Task: estimate the r²SCAN result for Nb2CoRuAl (C2/c).
Answer: enthalpy of formation -0.22 eV/atom

Task: estimate the DFT-LDA result for the (11-20) SrNiCuSi surface (R3m, No. 160) (8.1-Å-thick slab) (remark: doubtful: it includes the strain energy of another functional's geometry).
Answer: surface energy 1.60 J m⁻²

Q: What does r²SCAN give for the (1 0 1) C11b Ti2Pd surface (14.7-Å-thick slab)?
A: The work function Φ is 3.23 eV.

Q: What does MS-B86bl give for Pb4Cd3Te2SSe4 (Cm, No. 8) (remark: doubtful: the gap is so narrow that the bands may be inverted)?
A: The m_h* (harmonic average over directions) is 0.206 m₀.

Q: What does r²SCAN give for Pb at the Tl position (PbTl) in Tl2Pt2O7 pyrochlore (substituted fraction x = 1/8)?
A: The a-axis lattice constant is 10.21 Å, the mean dopant-site bond length (CN = 8) is 2.446 Å and the volumetric strain based on volume per atom is 0.778 %.

Task: estimate the r²SCAN result for Mo at the Ta position (MoTa) in TiTaNbRh (F-43m, No. 216) (substituted fraction x = 1/8).
Answer: near-Fermi-level density of states (DOS, window half-width ≈ 0.4 eV) 0.817 states/eV per atom

Q: What does r²SCAN give for a neutral Ag interstitial defect (Ag_{i}) in barium disilicide (P4_332, No. 212) (48-atom supercell)?
A: The maximum host-atom displacement is 1.786 Å.

Q: What does r²SCAN+SOC give for Na3Tl2Br5 (C2/m, No. 12)?
A: The m_h* (harmonic average over directions) is 1.045 m₀.

Task: estimate the rVV10 result for Cl at the S position (ClS) (site 1 of 3) in HfSnS3Se (P-1, No. 2) (substituted fraction x = 1/12).
Answer: energy of substitution -0.43 eV

Task: estimate the GGA-PBEsol result for Ca3Cu4 (R-3).
Answer: near-Fermi-level density of states (DOS, window half-width ≈ 0.4 eV) 0.474 states/eV per atom

Q: What does HSE12s give for Cd at the Ag position (CdAg) (next to 2 Ag and 10 Au) in Au7Ag3 (C2/m, No. 12) (doped with 16.7% cadmium) (remark: doubtful: the k-mesh, or the interpolation on it, may be too coarse)?
A: The near-Fermi-level density of states (DOS, window half-width ≈ 0.4 eV) is 0.215 states/eV per atom.

Task: estimate the r²SCAN result for Ga7PAs6 (Cm, No. 8).
Answer: a-axis lattice constant 17.36 Å, b 3.985 Å and unit-cell parameter c 9.764 Å

Task: estimate the PET-OMAD-S (machine-learned potential) result for Pd4Au3Sn (I4/mmm).
Answer: lowest zone-centre optic mode frequency (negative when imaginary) 86.31 cm^-1

Task: estimate the r²SCAN result for Mn at the Cr position (MnCr) in β-dichromium nitride (substituted fraction x = 1/18) (remark: doubtful: the cells may be in different spin or electronic states, so their differences needn't come from the stated change).
Answer: a-axis lattice constant 4.866 Å, unit-cell parameter c 4.554 Å, mean dopant-site bond length (CN = 3) 2.052 Å and volumetric strain based on volume per atom 8.970 %

Task: estimate the r²SCAN result for Rb5AuO2Te (P4/mmm, No. 123).
Answer: incompressibility 22 GPa

Task: estimate the GGA-PBEsol result for the (100) surface of TaPt (Pmma) (11.5 Å film).
Answer: work function Φ 4.97 eV